According to r²SCAN, CsVBr6 in F-43m, #216 has a median photon energy of the optical transitions of 1.700 eV.
At the PBEsol level, stillwellite-type PbBPO5 (ε_biax = +2.4% in the (10-10) plane, all other strains zero) shows a median photon energy of the optical transitions of 8.711 eV, a strain energy E_s of 8.963 meV/atom and an average in-plane stress (tensile positive) of 5.060 GPa.